crystal; symmetry; system; functional; remark; surface energy [J/m2]
orthorhombic Tl₃AlCl₆(110) surface; #36; -; r²SCAN+rVV10; -; 0.1
tetragonal MgFeGe(001) surface; #129; -; r²SCAN+rVV10; -; 1.0
orthorhombic Ba₅Bi₃O(011) surface; #69; -; DFT (r2SCAN); -; 0.4
TiVFe6; P4/mmm; (102) surface; DFT (r2SCAN); -; 2.6
monoclinic SrCu₃Si₂(201) surface; #12; -; DFT (r2SCAN); -; 0.9
monoclinic AlNbO₄(110) surface; #12; -; DFT (r2SCAN); -; 1.0
tetragonal Mo₂MnB₂(111) surface; #127; -; DFT (r2SCAN); -; 3.4
Cu6CdFe2Sn3S12; I-4; (114) surface; DFT (r2SCAN); may be polar; 0.5
cubic MgHg₃Se₄(310) surface; #215; -; DFT (r2SCAN); perhaps lowered by a distortion; 0.2
tetragonal La₂InGe₂(211) surface; #127; -; r²SCAN+rVV10; -; 1.0
monoclinic Ca₂InRuO₆(021) surface; #12; -; DFT (r2SCAN); may be polar; 1.4
Ag2CrO4; Pnma; (001) surface, no spin; r²SCAN+rVV10; -; 0.6
NiAs-type ScTe(101̄2) surface; #194; -; r²SCAN+rVV10; -; 0.9
orthorhombic Li₂ZnF₄(010) surface; #74; -; DFT (r2SCAN); -; 0.7
orthorhombic Mg₂Pd₂Ga(112) surface; #71; -; DFT (r2SCAN); -; 1.1
TaVB3; Cmcm; (111) surface; DFT (r2SCAN); -; 2.7
orthorhombic Sc₂CuGa₃(110) surface; #25; -; DFT (r2SCAN); -; 1.3
monoclinic Ti(CO₃)₂(001) surface; #14; -; DFT (r2SCAN); -; 0.5
monoclinic NiMnO₂F₂(110) surface; #13; -; r²SCAN+U; -; 0.9
monoclinic La₂ZnPdO₆(011) surface; #14; -; DFT (r2SCAN); -; 1.4
trigonal BaInGeF(101̄3) surface; #156; -; DFT (r2SCAN); may be polar; 0.6
NaGeIO6; P312; (0001) surface; DFT (r2SCAN); may be polar; 1.1
rhombohedral Pt₃AuBi₈(21̄1̄3) surface; #148; -; DFT (r2SCAN); -; 0.6
rhombohedral LaGaO₃(101̄4) surface; #167; -; DFT (r2SCAN); -; 1.2